Calculated properties

We ran HSE06 on molybdenum aluminum boride (MoAlB₄) (space group P6/mmm) and found that its lowest optical-branch frequency at the BZ center (negative for an imaginary mode) is 143.2 cm⁻¹.
When K₄SeSO₆ (space group P3m1) (-1% biaxial strain in the (0001) plane) is calculated with PBEsol, the lowest optical-branch frequency at the BZ center (negative for an imaginary mode) is -72.96 cm⁻¹, the average ε_∞ is 2.607, the orientationally averaged refractive index in the long-wavelength limit is 1.615 and the refractive index difference n_e − n_o is -0.045.
We ran PET-OMat-S (machine-learned potential) on intermetallic TiIrRhPb (space group I4̄m2) and found that its lowest optical-branch frequency at the BZ center (negative for an imaginary mode) is 95.41 cm⁻¹.
We ran r2SCAN+D3(BJ) on Hf₂ZrSe₂Te₄ (space group P3m1) (+1.6% uniaxial strain along [11-20], other dimensions held) and found that its lowest optical-branch frequency at the BZ center (negative for an imaginary mode) is 16.12 cm⁻¹.
When intermetallic ScMoCr₄ (space group F4̄3m) is calculated with PET-OMat-S (machine-learned potential), the lowest optical-branch frequency at the BZ center (negative for an imaginary mode) is 176.3 cm⁻¹.
When Pb7Sn3 (space group C2/m) is calculated with PET-OMat-S (machine-learned potential), the lowest optical-branch frequency at the BZ center (negative for an imaginary mode) is 23.47 cm⁻¹.
When NiAs-type SnCu (space group P63/mmc) (-2.4% biaxial strain in the (10-10) plane) is calculated with PBEsol, the lowest optical-branch frequency at the BZ center (negative for an imaginary mode) is 118.4 cm⁻¹.
We ran r2SCAN on CdHg4Zn3Te8 (space group P3m1) and found that its lowest optical-branch frequency at the BZ center (negative for an imaginary mode) is 13.39 cm⁻¹, its lattice thermal conductivity at 300 K, averaged over x, y and z is 0.911 W/(m K), its lattice thermal conductivity perpendicular to the c axis at 300 K is 1.059 W/(m K), its lattice thermal conductivity κ_L along c at 300 K is 0.616 W/(m K) and its isotopically pure lattice thermal conductivity κ_pure at 300 K, averaged over x, y and z is 0.924 W/(m K).